First-principles data

Formula	Symmetry	Case	Theory	Remark	Emission width at 0 K (hole capture at charge -1) [eV]
monoclinic HfO2	P21/c	Nb on Hf's site next to a vacancy of O, on the O site with 4 Hf neighbours at a mean 2.20 Å, net spin 1 μB at charge 0 and 2 μB at charge -1	DFT (r2SCAN)	the host also self-traps holes; such values missed their lab check	0.49